First-principles data

With r2SCAN meta-GGA, we obtain for AlZnSr (space group P-6m2) a ΔH_f of -0.25 eV per atom.

Calculations on cubic YNaK2F6 with r2SCAN meta-GGA yield a ΔH_f of -3.56 eV per atom.

With r2SCAN meta-GGA, we obtain for AuCuPdMn (space group I-4m2) a ΔH_f of -0.32 eV per atom.

With r2SCAN meta-GGA, we obtain for Al2AuPd9 (space group P4/mmm) a ΔH_f of -0.43 eV per atom.

Calculations on Al3Ag4 (space group C2/m) with r2SCAN meta-GGA yield a ΔH_f of -0.03 eV per atom.

Calculations on Li2PbCeCl8 (space group P-1) with r2SCAN+rVV10 yield a ΔH_f of -1.97 eV per atom.

With r2SCAN meta-GGA, we obtain for Cu3Zr4As8 (space group P-4m2) a ΔH_f of -0.73 eV per atom.

With r2SCAN+rVV10, we obtain for Ba5In2P6 (space group Pbam) a ΔH_f of -1.09 eV per atom.

Calculations on LaSiAs3 (space group Pna21) with r2SCAN meta-GGA yield a ΔH_f of -0.80 eV per atom.

Calculations on Nd5LiSe8 (space group I-4) with r2SCAN+rVV10 yield a ΔH_f of -2.14 eV per atom.

With r2SCAN+rVV10, we obtain for PaIn2BaBr8 (space group P2/m) a ΔH_f of -1.53 eV per atom.

With r2SCAN+rVV10, we obtain for Ga2LiNaCl8 (space group I-4m2) a ΔH_f of -1.62 eV per atom.

With r2SCAN meta-GGA, we obtain for IrCo3Fe (space group C2/m) a ΔH_f of 0.00 eV per atom.

With r2SCAN meta-GGA, we obtain for Hf7CaO15 (space group P-1) a ΔH_f of -3.71 eV per atom.

With r2SCAN+rVV10, we obtain for Bi3SnNa2K3 (space group Ibca) a ΔH_f of -0.49 eV per atom.

With r2SCAN+rVV10, we obtain for CdRb6Br8 (space group Fm-3m) a ΔH_f of -1.78 eV per atom.